First-principles data

With BLYP, we obtain for tetragonal LaAgO (lanthanum silver oxide) [P4/nmm, no. 129] a V/N of 22.9 Å^3/atom.
With DFT-HSE06, we obtain for ZrZnAl2 [P4/mmm] a V/N of 16.8 Å^3/atom.